Computed values

| Compound | Symmetry | Theory | Theoretical Eg [eV] |
|---|---|---|---|
| HfMnB4 | Pbam | r2SCAN meta-GGA | 0.0 |
| Na2BiPaO6 | R3, No. 146 | HSE06 hybrid DFT | 3.1 |